First-principles data

When the (10-10) V6Au surface (space group R-3, #148) (t_film = 9.7 Å) is calculated with hybrid DFT (HSE06), the work function is 4.27 eV.